Calculated properties

| crystal | space group | case | method | remark | result |
|---|---|---|---|---|---|
| Sn<sub>2</sub>SSe | Pmm2 | -1% uniaxial strain along [010] | DFT-PBE | without LO-TO splitting | maximum zone-center phonon frequency (no LO-TO splitting) 118 cm^-1 |
| Sn<sub>3</sub>Ge<sub>3</sub>Si<sub>2</sub> | P3m1 | - | DFT (LDA) | without LO-TO splitting | maximum zone-center phonon frequency (no LO-TO splitting) 383 cm^-1 |
| Co3GeSi2 | Cmmm | -2% biaxial strain in the (010) plane | DFT-PBEsol | - | unit-cell edge length a 3.906 Å; lattice constant b 12.37 Å; lattice constant c 2.705 Å; mass density 7.765 g/cm^3; mean nearest-neighbour distance 2.376 Å; shortest Si–neighbor distance in the first coordination shell 2.376 Å |
| Al5In3P2As2Sb4 | Cm | -0.8% biaxial strain in the (010) plane | PET-OMAD-S (machine-learned potential) | - | E<sub>strain</sub> 1.145 meV/atom; average in-plane stress (tensile positive) -0.840 GPa |
| Li<sub>3</sub>Mn<sub>3</sub>SbO<sub>8</sub> | C2/m | +2.4% biaxial strain in the (001) plane | DFT-PBEsol | - | unit-cell edge length a 10.51 Å; lattice constant b 6.291 Å; lattice constant c 6.055 Å; mass density 4.458 g/cm^3; mean nearest-neighbour distance 1.997 Å; shortest O–neighbor distance in the first coordination shell 1.951 Å |
| Mg<sub>2</sub>Zn<sub>3</sub>O<sub>5</sub> | R3m | - | DFT-PBE | - | V/N 12.3 Å3/atom |
| CoPtSi<sub>2</sub> | Pm | - | AM05 | doubtful: it includes the strain energy of another functional's geometry | formation energy -0.74 eV atom⁻¹ |
| K<sub>2</sub>InAs | P6<sub>3</sub>/mmc | - | DFT-PBEsol | - | average DOS within approximately ±0.2 eV of the Fermi level 0.410 states/eV per atom |
| YAlN<sub>2</sub> | P4/mmm | - | DFT-PBEsol | - | m<sub>e</sub>* 0.10 m_0 |
| RuNiGeSi | Pmn2<sub>1</sub> | - | DFT (LDA) | doubtful | average DOS within approximately ±0.2 eV of the Fermi level 0.116 states/eV per atom |
| LiCaHfNbO<sub>6</sub> | F-43m | - | DFT-PBEsol | doubtful | directionally averaged hole effective mass (harmonic mean) 1.456 m_0 |
| W<sub>2</sub>S<sub>3</sub>Te | P3m1 | -2.4% uniaxial strain along [1-100] | SevenNet-l3i5+D3(BJ) (machine-learned potential) | - | E<sub>strain</sub> 4.052 meV/atom; uniaxial stress σ (positive in tension) -2.830 GPa |
| PtNi<sub>3</sub>CuAl<sub>3</sub> | P4mm | - | DFT (LDA) | doubtful: it includes the strain energy of another functional's geometry | formation energy -0.58 eV atom⁻¹ |
| C14 TaCr<sub>2</sub> | - | +2.4% biaxial strain in the (11-20) plane | DFT-PBE | - | average DOS within approximately ±0.4 eV of the Fermi level 0.981 states/eV per atom; E<sub>strain</sub> 17.11 meV/atom; average in-plane stress (tensile positive) 8.048 GPa |
| MgZnGeSb<sub>2</sub> | P-6m2 | at 1.5 GPa | DFT-r2SCAN | - | average DOS within approximately ±0.2 eV of the Fermi level 0.348 states/eV per atom |
| MgZnO<sub>2</sub> | Pmn2<sub>1</sub> | +1.6% biaxial strain in the (001) plane | DFT-PBE | - | E<sub>strain</sub> 3.699 meV/atom; average in-plane stress (tensile positive) 3.034 GPa |
| HfSSe | - | sheet | DFT-PBEsol | - | calculated lowest direct bandgap 1.533 eV |
| SrPbZrTiO6 | Pmm2 | - | DFT-PBEsol | - | V/N 13.3 Å3/atom |
| CoPt<sub>2</sub>Ni | Cmmm | -0.75% biaxial strain in the (100) plane | DFT-PBE | not the ground state | calculated bandgap 0.00 eV |
| CdHgSeTe | R3m | - | DFT-PBE | without LO-TO splitting | maximum zone-center phonon frequency (no LO-TO splitting) 149 cm^-1 |
| Zn<sub>4</sub>VN<sub>4</sub> | P-43m | at 5 GPa | DFT-PBEsol | - | magnetic moment 0.11 μB/atom |
| CsRbBiTlCl<sub>6</sub> | F-43m | - | PET-MAD-S 1.6 (machine-learned potential) | - | formation energy -1.64 eV atom⁻¹ |
| Ir<sub>3</sub>Ge<sub>7</sub> | Im-3m | - | DFT-r2SCAN | - | V/N 16.5 Å3/atom |
| SnSiO4 | Pmn21 | - | DFT-PBEsol | - | static k value 12.9 |